TiPt<sub>2</sub>S<sub>2</sub>Se<sub>4</sub>, 2D form
functional: r2SCAN meta-GGA
ΔH<sub>f</sub>: -0.7 eV/atom

In3GaSe4 [Pm], sheet, 1 layer
functional: PBE+D3
remark: doubtful: it includes the strain energy of another functional's geometry
ΔH<sub>f</sub>: -0.5 eV/atom

anhydrite (calcium sulphate)
functional: DFT-LDA
remark: doubtful: it includes the strain energy of another functional's geometry
ΔH<sub>f</sub>: -2.6 eV/atom
observed: formation enthalpy -2.475 eV/atom (anhydrite, 298 K)

RuCoGeSi [P2<sub>1</sub>]
functional: DFT (PBE)
remark: doubtful: it includes the strain energy of another functional's geometry
ΔH<sub>f</sub>: -0.4 eV/atom

Ga<sub>3</sub>PAsSb [Imm2]
functional: PET-OMAD-S (machine-learned potential)
ΔH<sub>f</sub>: -0.2 eV/atom

In<sub>3</sub>Al<sub>2</sub>GaN<sub>6</sub> [Cm]
functional: PBE+D3(BJ)
ΔH<sub>f</sub>: -0.6 eV/atom

TiGePTe2 [R3m], sheet, 1 layer
functional: PBE+D3(BJ)
ΔH<sub>f</sub>: -0.3 eV/atom

PdTeSe [P3m1]
functional: r2SCAN meta-GGA
ΔH<sub>f</sub>: -0.3 eV/atom